DFT results

amorphous oxide of In and Ga in the atomic ratio 1:5, In atom (neighbours O at 2.06, 2.10, 2.18, 2.20, 2.28 and 2.41 Å; nearest metal Ga at 2.96 Å; 4.02 Å from the defect) at an O vacancy (charge +1; the missing O was bonded to 3 Ga; nearest metals Ga at 1.7 Å, Ga at 1.9 Å, Ga at 2.2 Å, Ga at 3.4 Å and Ga at 3.5 Å) | r²SCAN (remark: not checked against measurements; a learned potential made the glass; this method's Ga and In couplings were 30 to 70% too small in two measured radicals; the isotropic part lacks core polarization; this form is never the stable one in HSE06) | ¹¹⁵In isotropic hyperfine coupling constant: 78.0 MHz | ¹¹⁵In hyperfine coupling tensor principal component (smallest in magnitude): 75.1 MHz | ¹¹⁵In hyperfine interaction along the principal axis of second-strongest coupling: 75.3 MHz | principal hyperfine parameter A_ii of ¹¹⁵In (largest in magnitude): 83.6 MHz
In-Ga-Zn oxide (amorphous, 2:1:3 metal atomic ratio), In atom (neighbours O at 2.11, 2.17, 2.18, 2.19, 2.21 and 2.23 Å; nearest metal Zn at 2.88 Å; 3.48 Å from the defect) at an O vacancy holding one H (charge 0; as H on metal; the missing O was bonded to 2 In and 2 Zn; nearest metals Zn at 1.9 Å, In at 2.0 Å, Zn at 2.0 Å, In at 2.5 Å and In at 3.5 Å) | r²SCAN (remark: not checked against measurements; a learned potential made the glass; it may ionize in a larger cell; this method's Ga and In couplings were 30 to 70% too small in two measured radicals; the isotropic part lacks core polarization; this form is never the stable one in HSE06) | ¹¹⁵In isotropic hyperfine coupling constant: 74.0 MHz | ¹¹⁵In hyperfine coupling tensor principal component (smallest in magnitude): 72.5 MHz | ¹¹⁵In hyperfine interaction along the principal axis of second-strongest coupling: 73.1 MHz | principal hyperfine parameter A_ii of ¹¹⁵In (largest in magnitude): 76.3 MHz
low-density a-InGaZnO₄ model with ρ = 5.24 g·cm⁻³, In atom (neighbours O at 2.06, 2.13, 2.18, 2.19, 2.26 and 2.46 Å; nearest metal Zn at 2.97 Å; 5.59 Å from the defect) at an O vacancy (charge +1; the missing O was bonded to 2 In and 1 Ga; nearest metals In at 1.9 Å, In at 2.0 Å, Ga at 2.1 Å, Ga at 2.9 Å and In at 3.5 Å) | LAK on r2SCAN geometries (remark: not checked against measurements; a learned potential made the glass; the isotropic part lacks core polarization; this form is never the stable one in HSE06) | ¹¹⁵In isotropic hyperfine coupling constant: 86.0 MHz | ¹¹⁵In hyperfine coupling tensor principal component (smallest in magnitude): 83.0 MHz | ¹¹⁵In hyperfine interaction along the principal axis of second-strongest coupling: 83.0 MHz | principal hyperfine parameter A_ii of ¹¹⁵In (largest in magnitude): 93.0 MHz
amorphous In-Ga oxide (In:Ga = 2:1), In atom (neighbours O at 2.09, 2.13, 2.14, 2.18, 2.25 and 2.50 Å; nearest metal Ga at 3.04 Å; 3.87 Å from the defect) at an O vacancy (charge +1; the missing O was bonded to 1 In and 2 Ga; nearest metals Ga at 1.8 Å, Ga at 2.1 Å, In at 2.3 Å, In at 3.1 Å and In at 3.5 Å) | HSE06 on r2SCAN geometries (remark: not checked against measurements; a learned potential made the glass; it may ionize in a larger cell; this method's Ga and In couplings were 30 to 70% too small in two measured radicals; the isotropic part lacks core polarization; this form is never the stable one in HSE06) | ¹¹⁵In isotropic hyperfine coupling constant: 49.4 MHz | ¹¹⁵In hyperfine coupling tensor principal component (smallest in magnitude): 49.0 MHz | ¹¹⁵In hyperfine interaction along the principal axis of second-strongest coupling: 49.6 MHz | principal hyperfine parameter A_ii of ¹¹⁵In (largest in magnitude): 49.6 MHz
amorphous In-Ga-Zn oxide (In:Ga:Zn = 5:1:6), In atom (neighbours O at 2.05, 2.07, 2.14 and 2.53 Å; nearest metal Ga at 2.83 Å; 1.96 Å from the defect) with the most spin in its sphere at an O vacancy (charge +1; the missing O was bonded to 2 In and 1 Ga; nearest metals Ga at 1.6 Å, In at 2.0 Å, Zn at 3.2 Å, Zn at 3.3 Å and In at 3.3 Å) | LAK on r2SCAN geometries (remark: not checked against measurements; a learned potential made the glass; the isotropic part lacks core polarization; this form is never the stable one in HSE06) | ¹¹⁵In isotropic hyperfine coupling constant: 1428 MHz | ¹¹⁵In hyperfine coupling tensor principal component (smallest in magnitude): 1332 MHz | ¹¹⁵In hyperfine interaction along the principal axis of second-strongest coupling: 1338 MHz | principal hyperfine parameter A_ii of ¹¹⁵In (largest in magnitude): 1614 MHz
amorphous In-Ga oxide (In:Ga = 1:1), In atom (neighbours O at 2.10, 2.19, 2.23, 2.27, 2.31, 2.49 and 2.62 Å; nearest metal Ga at 3.13 Å; 4.01 Å from the defect) at an O vacancy (charge +1; the missing O was bonded to 2 In and 1 Ga; nearest metals Ga at 2.0 Å, In at 2.1 Å, In at 2.2 Å, Ga at 3.7 Å and In at 3.7 Å) | LAK on r2SCAN geometries (remark: not checked against measurements; a learned potential made the glass; the isotropic part lacks core polarization; this form is never the stable one in HSE06) | ¹¹⁵In isotropic hyperfine coupling constant: 71.0 MHz | ¹¹⁵In hyperfine coupling tensor principal component (smallest in magnitude): 70.0 MHz | ¹¹⁵In hyperfine interaction along the principal axis of second-strongest coupling: 71.0 MHz | principal hyperfine parameter A_ii of ¹¹⁵In (largest in magnitude): 72.0 MHz
In-Ga-Zn oxide (amorphous, 3:1:1 metal atomic ratio), In atom (neighbours O at 2.02, 2.07, 2.18 and 2.42 Å; nearest metal In at 3.15 Å; 2.07 Å from the defect) with the most spin in its sphere at an O vacancy (charge +1; the missing O was bonded to 4 In; nearest metals In at 1.9 Å, In at 2.1 Å, In at 2.3 Å, In at 2.8 Å and Zn at 3.8 Å) | r²SCAN (remark: not checked against measurements; a learned potential made the glass; the structure isn't a minimum in HSE06; this method's Ga and In couplings were 30 to 70% too small in two measured radicals; the isotropic part lacks core polarization; this form is never the stable one in HSE06) | ¹¹⁵In isotropic hyperfine coupling constant: 2011 MHz | ¹¹⁵In hyperfine coupling tensor principal component (smallest in magnitude): 1942 MHz | ¹¹⁵In hyperfine interaction along the principal axis of second-strongest coupling: 1943 MHz | principal hyperfine parameter A_ii of ¹¹⁵In (largest in magnitude): 2148 MHz
In-Ga-Zn oxide (amorphous, 3:2:1 metal atomic ratio), In atom (neighbours O at 2.10, 2.15, 2.16, 2.21, 2.24 and 2.28 Å; nearest metal Ga at 2.99 Å; 3.65 Å from the defect) at an O vacancy (charge +1; the missing O was bonded to 1 In, 1 Ga and 1 Zn; nearest metals Zn at 2.1 Å, In at 2.4 Å, Ga at 2.4 Å, Ga at 2.6 Å and Zn at 3.2 Å) | r²SCAN (remark: not checked against measurements; a learned potential made the glass; this method's Ga and In couplings were 30 to 70% too small in two measured radicals; the isotropic part lacks core polarization; this form is never the stable one in HSE06) | ¹¹⁵In isotropic hyperfine coupling constant: 48.9 MHz | ¹¹⁵In hyperfine coupling tensor principal component (smallest in magnitude): 47.8 MHz | ¹¹⁵In hyperfine interaction along the principal axis of second-strongest coupling: 48.2 MHz | principal hyperfine parameter A_ii of ¹¹⁵In (largest in magnitude): 50.7 MHz
In-Ga-Zn oxide (amorphous, 1:3:2 metal atomic ratio), In atom (neighbours O at 2.13, 2.17, 2.28, 2.29 and 2.30 Å; nearest metal Ga at 3.08 Å; 1.85 Å from the defect) with the most spin in its sphere at an O vacancy (charge +1; the missing O was bonded to 2 In and 2 Zn; nearest metals In at 1.9 Å, In at 2.3 Å, Zn at 2.3 Å, Zn at 2.4 Å and Zn at 3.4 Å) | r²SCAN (remark: not checked against measurements; a learned potential made the glass; this method's Ga and In couplings were 30 to 70% too small in two measured radicals; the isotropic part lacks core polarization; this form is never the stable one in HSE06) | ¹¹⁵In isotropic hyperfine coupling constant: 3681 MHz | ¹¹⁵In hyperfine coupling tensor principal component (smallest in magnitude): 3621 MHz | ¹¹⁵In hyperfine interaction along the principal axis of second-strongest coupling: 3622 MHz | principal hyperfine parameter A_ii of ¹¹⁵In (largest in magnitude): 3799 MHz
In-Ga-Zn oxide (amorphous, 1:2:1 metal atomic ratio), In atom (neighbours O at 2.08, 2.09, 2.16, 2.18 and 2.25 Å; nearest metal Ga at 3.18 Å; 4.52 Å from the defect) at an O vacancy (charge +1; the missing O was bonded to 1 In, 2 Ga and 1 Zn; nearest metals Ga at 1.8 Å, In at 1.9 Å, Ga at 2.5 Å, Zn at 2.6 Å and Ga at 3.8 Å) | r²SCAN (remark: not checked against measurements; a learned potential made the glass; this method's Ga and In couplings were 30 to 70% too small in two measured radicals; the isotropic part lacks core polarization; this form is never the stable one in HSE06) | ¹¹⁵In isotropic hyperfine coupling constant: 102 MHz | ¹¹⁵In hyperfine coupling tensor principal component (smallest in magnitude): 100 MHz | ¹¹⁵In hyperfine interaction along the principal axis of second-strongest coupling: 101 MHz | principal hyperfine parameter A_ii of ¹¹⁵In (largest in magnitude): 105 MHz
amorphous In-Zn oxide (In:Zn = 1:1), In atom (neighbours O at 2.13, 2.14, 2.15, 2.21, 2.23 and 2.40 Å; nearest metal Zn at 3.01 Å; 3.5 Å from the defect) at an O vacancy (charge +1; the missing O was bonded to 3 In; nearest metals In at 1.9 Å, In at 2.1 Å, In at 2.7 Å, Zn at 3.0 Å and Zn at 3.3 Å) | LAK on r2SCAN geometries (remark: not checked against measurements; a learned potential made the glass; the isotropic part lacks core polarization; this form is never the stable one in HSE06) | ¹¹⁵In isotropic hyperfine coupling constant: -29.4 MHz | ¹¹⁵In hyperfine coupling tensor principal component (smallest in magnitude): -29.2 MHz | ¹¹⁵In hyperfine interaction along the principal axis of second-strongest coupling: -29.4 MHz | principal hyperfine parameter A_ii of ¹¹⁵In (largest in magnitude): -29.7 MHz
In-Ga-Zn oxide (amorphous, 1:1:2 metal atomic ratio), In atom (neighbours O at 2.10, 2.12, 2.23, 2.24 and 2.26 Å; nearest metal Ga at 3.11 Å; 1.98 Å from the defect) at an O vacancy holding one H (charge 0; as H on metal; the missing O was bonded to 1 In, 1 Ga and 2 Zn; nearest metals In at 2.0 Å, In at 2.0 Å, Zn at 2.1 Å, Ga at 2.6 Å and Zn at 3.3 Å) | LAK on r2SCAN geometries (remark: not checked against measurements; a learned potential made the glass; it may ionize in a larger cell; the isotropic part lacks core polarization; this form is never the stable one in HSE06) | ¹¹⁵In isotropic hyperfine coupling constant: 1343 MHz | ¹¹⁵In hyperfine coupling tensor principal component (smallest in magnitude): 1297 MHz | ¹¹⁵In hyperfine interaction along the principal axis of second-strongest coupling: 1305 MHz | principal hyperfine parameter A_ii of ¹¹⁵In (largest in magnitude): 1426 MHz